DFT results

With r²SCAN+rVV10, we obtain for La4Sb2AsSe (space group P2/m, monoclinic) an interband ε2 (3 eV) of 9.0 and an interband ε2 (5 eV) of 7.9.

Calculations on Cu2MgYGe2 (space group P-3m1, trigonal) with r2SCAN yield an interband ε2 (3 eV) of 15 and an interband ε2 (5 eV) of 9.4.

With r2SCAN, we obtain for AlZnCu5 (space group Cmcm, orthorhombic) an interband ε2 (0.5 eV) of 68, an interband ε2 (0.75 eV) of 55, an interband ε2 (1 eV) of 46, an interband ε2 (1.25 eV) of 27, an interband ε2 (1.5 eV) of 20 and an interband ε2 (2 eV) of 9.0.

Calculations on Tb2Tl (space group Pmmn) with r2SCAN yield an interband ε2 (0.5 eV) of 41, an interband ε2 (0.75 eV) of 35, an interband ε2 (1 eV) of 29, an interband ε2 (1.25 eV) of 27, an interband ε2 (1.5 eV) of 26 and an interband ε2 (2 eV) of 17.

With r2SCAN, we obtain for V3Ga (vanadium-gallium) (space group Cmcm, orthorhombic) an interband ε2 (0.5 eV) of 71, an interband ε2 (0.75 eV) of 48, an interband ε2 (1 eV) of 44, an interband ε2 (1.25 eV) of 42, an interband ε2 (1.5 eV) of 37 and an interband ε2 (2 eV) of 27.

Calculations on CoSn2 (cobalt distannide) (space group C2/m, monoclinic) with r2SCAN yield an interband ε2 (3 eV) of 22 and an interband ε2 (5 eV) of 8.5.

With r2SCAN, we obtain for Be2Au2Cu3 (space group C2/m, monoclinic) an interband ε2 (0.5 eV) of 48, an interband ε2 (0.75 eV) of 43, an interband ε2 (1 eV) of 50, an interband ε2 (1.25 eV) of 36, an interband ε2 (1.5 eV) of 23 and an interband ε2 (2 eV) of 13.

Calculations on Zn4Zr3Sc (space group P4/mmm, tetragonal) with r2SCAN yield an interband ε2 (0.5 eV) of 28, an interband ε2 (0.75 eV) of 34, an interband ε2 (1 eV) of 30, an interband ε2 (1.25 eV) of 21, an interband ε2 (1.5 eV) of 24 and an interband ε2 (2 eV) of 24.

With r2SCAN, we obtain for Mo3Ta3B4 (space group Amm2, orthorhombic) an interband ε2 (3 eV) of 20 and an interband ε2 (5 eV) of 14.

With r2SCAN, we obtain for GaWRh2 (space group P4/mmm, tetragonal) an interband ε2 (3 eV) of 20 and an interband ε2 (5 eV) of 12.

With r2SCAN, we obtain for Ba2Ni4CuSi4 (space group C2/m) an interband ε2 (0.5 eV) of 53, an interband ε2 (0.75 eV) of 31, an interband ε2 (1 eV) of 22, an interband ε2 (1.25 eV) of 16, an interband ε2 (1.5 eV) of 15 and an interband ε2 (2 eV) of 12.

With r2SCAN, we obtain for TaV5C4 (space group C2/m) an interband ε2 (0.5 eV) of 78, an interband ε2 (0.75 eV) of 46, an interband ε2 (1 eV) of 35, an interband ε2 (1.25 eV) of 34, an interband ε2 (1.5 eV) of 28 and an interband ε2 (2 eV) of 21.

With r²SCAN+rVV10, we obtain for AgGe2Te4 (space group P-42m, tetragonal) an interband ε2 (0.5 eV) of 7.0, an interband ε2 (0.75 eV) of 1.3, an interband ε2 (1 eV) of 4.5, an interband ε2 (1.25 eV) of 6.6, an interband ε2 (1.5 eV) of 7.7 and an interband ε2 (2 eV) of 8.5.

Calculations on Mo2W3Nb2 (space group R-3m, rhombohedral) with r2SCAN yield an interband ε2 (0.5 eV) of 60, an interband ε2 (0.75 eV) of 37, an interband ε2 (1 eV) of 37, an interband ε2 (1.25 eV) of 35, an interband ε2 (1.5 eV) of 32 and an interband ε2 (2 eV) of 25.

Calculations on Zn6Ag5Mg (space group Immm, orthorhombic) with r2SCAN yield an interband ε2 (3 eV) of 8.1 and an interband ε2 (5 eV) of 2.7.

Calculations on AlMg15 (space group P-6m2, hexagonal) with r2SCAN yield an interband ε2 (0.5 eV) of 136, an interband ε2 (0.75 eV) of 109, an interband ε2 (1 eV) of 89, an interband ε2 (1.25 eV) of 47, an interband ε2 (1.5 eV) of 24 and an interband ε2 (2 eV) of 9.2.

With r2SCAN, we obtain for Pt2NiCo (space group Cmmm, orthorhombic) an interband ε2 (0.5 eV) of 43, an interband ε2 (0.75 eV) of 44, an interband ε2 (1 eV) of 48, an interband ε2 (1.25 eV) of 39, an interband ε2 (1.5 eV) of 31 and an interband ε2 (2 eV) of 24.

Calculations on Zn11Y (space group I4_1/amd, tetragonal) with r2SCAN yield an interband ε2 (0.5 eV) of 70, an interband ε2 (0.75 eV) of 56, an interband ε2 (1 eV) of 42, an interband ε2 (1.25 eV) of 36, an interband ε2 (1.5 eV) of 41 and an interband ε2 (2 eV) of 46.

Calculations on Ga2Ir3W (space group P4/mmm, tetragonal) with r2SCAN yield an interband ε2 (3 eV) of 17 and an interband ε2 (5 eV) of 11.

Calculations on Mg5La (space group Cmmm, orthorhombic) with r2SCAN yield an interband ε2 (3 eV) of 9.4 and an interband ε2 (5 eV) of 3.2.

Calculations on Sn2Au4Sr3 (space group C2/m, monoclinic) with r2SCAN yield an interband ε2 (3 eV) of 6.8 and an interband ε2 (5 eV) of 5.4.

With r2SCAN, we obtain for Al2Pt4MnMg (space group R-3m, rhombohedral) an interband ε2 (3 eV) of 9.1 and an interband ε2 (5 eV) of 7.6.

Calculations on Ga3Rh4Mn (space group R-3m, rhombohedral) with r2SCAN yield an interband ε2 (3 eV) of 14 and an interband ε2 (5 eV) of 6.5.

Calculations on Ga3Ag3Y (space group P2_1/m, monoclinic) with r2SCAN yield an interband ε2 (0.5 eV) of 85, an interband ε2 (0.75 eV) of 62, an interband ε2 (1 eV) of 45, an interband ε2 (1.25 eV) of 40, an interband ε2 (1.5 eV) of 34 and an interband ε2 (2 eV) of 29.

Calculations on ZnZrSc4 (space group P4/mmm, tetragonal) with r2SCAN yield an interband ε2 (0.5 eV) of 80, an interband ε2 (0.75 eV) of 53, an interband ε2 (1 eV) of 35, an interband ε2 (1.25 eV) of 29, an interband ε2 (1.5 eV) of 22 and an interband ε2 (2 eV) of 13.

Calculations on CuPt3Co2 (space group P4/mmm, tetragonal) with r2SCAN yield an interband ε2 (0.5 eV) of 47, an interband ε2 (0.75 eV) of 54, an interband ε2 (1 eV) of 40, an interband ε2 (1.25 eV) of 35, an interband ε2 (1.5 eV) of 36 and an interband ε2 (2 eV) of 26.

Calculations on Au2Ca3Ge (space group Cmmm, orthorhombic) with r2SCAN yield an interband ε2 (3 eV) of 5.8 and an interband ε2 (5 eV) of 5.0.

Calculations on In2Hf4CN (space group P-3m1, trigonal) with r2SCAN yield an interband ε2 (0.5 eV) of 28, an interband ε2 (0.75 eV) of 25, an interband ε2 (1 eV) of 30, an interband ε2 (1.25 eV) of 24, an interband ε2 (1.5 eV) of 22 and an interband ε2 (2 eV) of 19.

With r2SCAN, we obtain for Sn6NiY2 (space group Cmmm, orthorhombic) an interband ε2 (3 eV) of 18 and an interband ε2 (5 eV) of 7.5.

Calculations on Zr2BBr2 (space group R-3m) with r²SCAN+rVV10 yield an interband ε2 (3 eV) of 4.0 and an interband ε2 (5 eV) of 7.9.

With r2SCAN, we obtain for Cu8SrAs4 (space group I4/m, tetragonal) an interband ε2 (3 eV) of 13 and an interband ε2 (5 eV) of 6.9.

With r2SCAN, we obtain for Pt4Pd2Nb (space group C2/m, monoclinic) an interband ε2 (3 eV) of 19 and an interband ε2 (5 eV) of 6.3.